crystal  symmetry  case  method  remark  result
monoclinic HfO2  P21/c  P on O's site, on the O site with 3 Hf neighbours at a mean 2.08 Å, net spin 1 μB at charge +6 and 0 μB at charge +5, in a metastable form at charge +5  DFT (r2SCAN)  it has rearranged away from the named sites; one charge is never the lowest (negative U); an unsure charge correction; one vibration describes it poorly; such values missed their lab check  effective mode energy in charge state +6, one-dimensional +6/+5 configuration coordinate 38 meV; mean number of phonons emitted (Huang–Rhys factor) on relaxing in charge state +5 from the charge +6 geometry 69; effective mode energy in charge state +5, one-dimensional +6/+5 configuration coordinate 27 meV; photoluminescence linewidth at 0 K for recombination of a conduction-band electron with the defect in charge state +6 0.43 eV
indium gallium zinc oxide  P2/m  chromium on the gallium site (Cr(Ga)), ordered-cation model, N↑ − N↓ equivalent to 1 μB at q = +2 and 2 μB at q = +1  DFT (r2SCAN)  such values missed their lab check  effective mode energy in charge state +2, one-dimensional +2/+1 configuration coordinate 32 meV; relaxation energy in charge state +1, from the equilibrium geometry of charge state +2 0.91 eV; mean number of phonons emitted (Huang–Rhys factor) on relaxing in charge state +1 from the charge +2 geometry 24; effective mode energy in charge state +1, one-dimensional +2/+1 configuration coordinate 32 meV; photoluminescence linewidth at 0 K for recombination of a conduction-band electron with the defect in charge state +2 0.48 eV